Formula	Symmetry	System	Method	Remark	Result
spinel MgO4V2	-	+3% isotropic strain within the (001) plane	MACE-MPA-0 (machine-learned potential)	not the ground state	lowest zone-centre optic mode frequency (negative when imaginary) 65.77 1/cm
ordered Rb0.5K0.5Br	Fm-3m, #225	with the lattice vectors of RbKCl2	SOGGA	-	lowest zone-centre optic mode frequency (negative when imaginary) 110.4 1/cm
Cs5CuO2Te	P4/mmm, #123	-	r2SCAN+D3(BJ)-ATM	-	lowest zone-centre optic mode frequency (negative when imaginary) 34.85 1/cm
PbSSnTe	C2/m, #12	-	GGA-PBEsol	-	lowest zone-centre optic mode frequency (negative when imaginary) 32.23 1/cm
BiHgKSr	F-43m, #216	-	PET-MAD-S 1.6 (machine-learned potential)	-	lowest zone-centre optic mode frequency (negative when imaginary) 35.51 1/cm
GaInSe3	P21/m, #11	-	LDA	-	lowest zone-centre optic mode frequency (negative when imaginary) 26.08 1/cm
BaBiCaO6Sb	R3, #146	-	r2SCAN+D3(BJ)	-	lowest zone-centre optic mode frequency (negative when imaginary) 106.5 1/cm; mean electronic dielectric constant ε∞ 4.730; orientationally averaged refractive index in the long-wavelength limit 2.175; birefringence (ne − no) -0.083
O6RuSrTe	P312, #149	-	MACE-MPA-0+D3(BJ) (machine-learned potential)	-	lowest zone-centre optic mode frequency (negative when imaginary) 120.2 1/cm
InSb2Sn	Cmmm, #65	-	AM05	-	lowest zone-centre optic mode frequency (negative when imaginary) -28.64 1/cm
Br3CsIn	Imm2, #44	-1.5% isotropic strain within the (001) plane	r²SCAN	-	lowest zone-centre optic mode frequency (negative when imaginary) 23.30 1/cm; mean electronic dielectric constant ε∞ 2.865; orientationally averaged refractive index in the long-wavelength limit 1.693
NaS2Sb	Pm, #6	-	GGA-PBEsol	-	lowest zone-centre optic mode frequency (negative when imaginary) 85.93 1/cm
BBrGe2O3	P321, #150	-	PET-OMAD-S (machine-learned potential)	-	lowest zone-centre optic mode frequency (negative when imaginary) 71.90 1/cm; κl,avg (300 K) 0.901 W m⁻¹ K⁻¹; κph(300 K) perpendicular to the c axis 0.968 W m⁻¹ K⁻¹; phonon thermal conductivity along the c-axis at 300 K 0.767 W m⁻¹ K⁻¹; average lattice thermal conductivity of the isotopically pure crystal at 300 K 0.915 W m⁻¹ K⁻¹
Co2Nb	Immm, #71	-	PET-OMat-S (machine-learned potential)	-	lowest zone-centre optic mode frequency (negative when imaginary) 144.7 1/cm
AgH6IrK2	P-3m1, #164	-	PBEsol0+SOC	-	lowest zone-centre optic mode frequency (negative when imaginary) 17.22 1/cm
MgSc2Se4	R3m, #160	-	GGA-PBEsol	-	lowest zone-centre optic mode frequency (negative when imaginary) 42.78 1/cm; mean electronic dielectric constant ε∞ 7.595; orientationally averaged refractive index in the long-wavelength limit 2.756
GaO4V	Cmcm, #63	-	PET-MAD-S 1.6 (machine-learned potential)	-	lowest zone-centre optic mode frequency (negative when imaginary) 152.2 1/cm; κl,avg (300 K) 13.30 W m⁻¹ K⁻¹; average lattice thermal conductivity of the isotopically pure crystal at 300 K 13.38 W m⁻¹ K⁻¹